DFT-r2SCAN run on D019 Fe3Ga, (10-10) plane strained biaxially by +1.6%, remaining dimensions unchanged finished: lowest optical phonon at the zone centre (negative if imaginary) = 44.85 cm⁻¹
DFT (LDA) run on hexagonal Zr3Rh2PdAl3 in P-62m, hexagonal finished: calculated band gap = 0.00 eV